With r2SCAN + spin-orbit coupling + Boltzmann transport, we obtain for AlB2-type NbB2 (P6/mmm) (remark: the same calculation in r2SCAN missed its lab check) a ρph along the a axis at 295 K of 9.91 uOhm cm, a ρc(295 K), phonon-limited of 9.76 uOhm cm and an orientationally averaged phonon-limited resistivity at 295 K of 9.86 uOhm cm.
Calculations on AuCu3-type YTl3 (Pm-3m, no. 221) with RPBE + Boltzmann transport with electron-phonon scattering (remark: the same calculation in r2SCAN missed its lab check) yield an electron-phonon resistivity ρe-ph at T = 295 K of 21.4 uOhm cm and an electron mean free path at 295 K, ρλ/ρph of 5.62 nm.
Calculations on SrAg2Si2 (I4/mmm, no. 139) with r2SCAN + Boltzmann transport (remark: this method missed its lab check) yield a ρph along the a axis at 295 K of 11.9 uOhm cm, a ρc(295 K), phonon-limited of 7.55 uOhm cm and an orientationally averaged phonon-limited resistivity at 295 K of 9.99 uOhm cm.
Calculations on beta1-NiZn (P4/mmm, no. 123) with PBEsol + Boltzmann transport (remark: the same calculation in r2SCAN missed its lab check) yield a ρph along the a axis at 295 K of 4.79 uOhm cm, a ρc(295 K), phonon-limited of 2.36 uOhm cm and an orientationally averaged phonon-limited resistivity at 295 K of 3.57 uOhm cm.
With r2SCAN + spin-orbit coupling + Boltzmann transport, we obtain for ZrCo2Si2 (I4/mmm) (remark: the same calculation in r2SCAN missed its lab check) a ρph along the a axis at 295 K of 17.6 uOhm cm, a ρc(295 K), phonon-limited of 7.50 uOhm cm and an orientationally averaged phonon-limited resistivity at 295 K of 12.1 uOhm cm.
With r2SCAN + Boltzmann transport with electron-phonon scattering, we obtain for Ti3B4 (Immm, no. 71) (lattice parameters a < b < c) (remark: this method missed its lab check) a ρph along the a axis at 295 K of 8.24 uOhm cm, an electron-phonon resistivity at 295 K along [010] of 16.6 uOhm cm, a ρc(295 K), phonon-limited of 18.7 uOhm cm, a phonon-limited electrical resistivity at 295 K from the direction-averaged conductivity of 12.8 uOhm cm and an electron mean free path at 295 K, ρλ/ρph of 11.2 nm.
Calculations on Li2AuGa (F-43m, no. 216) with PBEsol + Boltzmann transport (remark: the same calculation in r2SCAN missed its lab check) yield an electron-phonon resistivity ρe-ph at T = 295 K of 8.19 uOhm cm, an electron-phonon resistivity ρe-ph at T = 373 K of 10.6 uOhm cm and an electron-phonon resistivity ρe-ph at T = 673 K of 19.6 uOhm cm.
Calculations on TaPd2 (Immm) with r2SCAN + spin-orbit coupling + Boltzmann transport (remark: the same calculation in r2SCAN missed its lab check) yield a ρph along the a axis at 295 K of 13.4 uOhm cm, an electron-phonon resistivity at 295 K along [010] of 12.1 uOhm cm, a ρc(295 K), phonon-limited of 31.8 uOhm cm and an orientationally averaged phonon-limited resistivity at 295 K of 15.9 uOhm cm.
Calculations on auricupride (Cu3Au) with r2SCAN + Boltzmann transport with electron-phonon scattering (remark: this method missed its lab check) yield an electron-phonon resistivity ρe-ph at T = 295 K of 3.10 uOhm cm and an electron mean free path at 295 K, ρλ/ρph of 29.7 nm.
Calculations on β-LiAg (Pm-3m, no. 221) with r2SCAN + Boltzmann transport with electron-phonon scattering (remark: this method missed its lab check) yield an electron-phonon resistivity ρe-ph at T = 295 K of 7.54 uOhm cm and an electron mean free path at 295 K, ρλ/ρph of 12.9 nm.
Calculations on ε-Ti2N (P42/mnm) with r2SCAN + Boltzmann transport (remark: this method missed its lab check) yield a ρph along the a axis at 295 K of 37.2 uOhm cm, a ρc(295 K), phonon-limited of 13.0 uOhm cm and an orientationally averaged phonon-limited resistivity at 295 K of 23.0 uOhm cm.
Calculations on CaHg2 (P6/mmm) with r2SCAN + Boltzmann transport with electron-phonon scattering (remark: this method missed its lab check) yield a ρph along the a axis at 295 K of 28.3 uOhm cm, a ρc(295 K), phonon-limited of 17.6 uOhm cm, a phonon-limited electrical resistivity at 295 K from the direction-averaged conductivity of 23.5 uOhm cm and an electron mean free path at 295 K, ρλ/ρph of 6.62 nm.
Calculations on Cu2HfIn (Fm-3m, no. 225) with r2SCAN + Boltzmann transport (remark: this method missed its lab check) yield an electron-phonon resistivity ρe-ph at T = 295 K of 12.8 uOhm cm, an electron-phonon resistivity ρe-ph at T = 373 K of 16.3 uOhm cm and an electron-phonon resistivity ρe-ph at T = 673 K of 29.5 uOhm cm.
Calculations on Ni2In3 (P-3m1, no. 164) with RPBE + Boltzmann transport (remark: the same calculation in r2SCAN missed its lab check) yield a ρph along the a axis at 295 K of 8.33 uOhm cm, a ρc(295 K), phonon-limited of 12.5 uOhm cm and an orientationally averaged phonon-limited resistivity at 295 K of 9.38 uOhm cm.
With PBEsol + Boltzmann transport, we obtain for LuRh3B2 (P6/mmm, no. 191) (remark: the same calculation in r2SCAN missed its lab check; the mean free path is too short for Boltzmann transport to be reliable) a ρph along the a axis at 295 K of 80.0 uOhm cm, a ρc(295 K), phonon-limited of 13.3 uOhm cm and an orientationally averaged phonon-limited resistivity at 295 K of 29.9 uOhm cm.
With PBEsol + Boltzmann transport, we obtain for Pd5ZnP (P4/mmm, no. 123) (remark: the same calculation in r2SCAN missed its lab check) a ρph along the a axis at 295 K of 14.8 uOhm cm, a ρc(295 K), phonon-limited of 11.6 uOhm cm and an orientationally averaged phonon-limited resistivity at 295 K of 13.6 uOhm cm.
With RPBE + Boltzmann transport, we obtain for CaCo2Si2 (I4/mmm) (remark: the same calculation in r2SCAN missed its lab check) a ρph along the a axis at 295 K of 14.9 uOhm cm, a ρc(295 K), phonon-limited of 9.71 uOhm cm and an orientationally averaged phonon-limited resistivity at 295 K of 12.6 uOhm cm.
Calculations on L12 VRh3 with r2SCAN + spin-orbit coupling + Boltzmann transport (remark: the same calculation in r2SCAN missed its lab check) yield an electron-phonon resistivity ρe-ph at T = 295 K of 10.5 uOhm cm, an electron-phonon resistivity ρe-ph at T = 373 K of 13.7 uOhm cm and an electron-phonon resistivity ρe-ph at T = 673 K of 25.5 uOhm cm.
With RPBE + Boltzmann transport, we obtain for NbAu2 (P6/mmm, no. 191) (remark: the same calculation in r2SCAN missed its lab check; the lattice has imaginary phonons at 295 K in one or more functionals) a ρph along the a axis at 295 K of 31.9 uOhm cm, a ρc(295 K), phonon-limited of 16.1 uOhm cm and an orientationally averaged phonon-limited resistivity at 295 K of 24.0 uOhm cm.
With RPBE + Boltzmann transport, we obtain for scandium monogermanide (Cmcm, no. 63) (remark: the same calculation in r2SCAN missed its lab check) a ρph along the a axis at 295 K of 65.6 uOhm cm, an electron-phonon resistivity at 295 K along [010] of 35.3 uOhm cm, a ρc(295 K), phonon-limited of 11.9 uOhm cm and an orientationally averaged phonon-limited resistivity at 295 K of 23.5 uOhm cm.
Calculations on L12 Pt3Ag with r2SCAN + Boltzmann transport with electron-phonon scattering (remark: this method missed its lab check) yield an electron-phonon resistivity ρe-ph at T = 295 K of 9.10 uOhm cm and an electron mean free path at 295 K, ρλ/ρph of 7.66 nm.
With r2SCAN + Boltzmann transport with electron-phonon scattering, we obtain for calcium subnitride (R-3m, no. 166) (remark: this method missed its lab check; without dispersion, so weakly bound layers or chains may lie too far apart) a ρph along the a axis at 295 K of 6.58 uOhm cm, a ρc(295 K), phonon-limited of 140 uOhm cm, a phonon-limited electrical resistivity at 295 K from the direction-averaged conductivity of 9.64 uOhm cm and an electron mean free path at 295 K, ρλ/ρph of 30.6 nm.
Calculations on elemental thallium (Fm-3m, no. 225) with PBEsol + Boltzmann transport with electron-phonon scattering (remark: the lattice has imaginary phonons at 295 K in one or more functionals; the phonons aren't converged) yield an electron-phonon resistivity ρe-ph at T = 295 K of 21.0 uOhm cm and an electron mean free path at 295 K, ρλ/ρph of 3.76 nm.
Calculations on L12 LaSn3 (Pm-3m) with RPBE + Boltzmann transport with electron-phonon scattering (remark: the same calculation in r2SCAN missed its lab check) yield an electron-phonon resistivity ρe-ph at T = 295 K of 24.1 uOhm cm and an electron mean free path at 295 K, ρλ/ρph of 4.13 nm.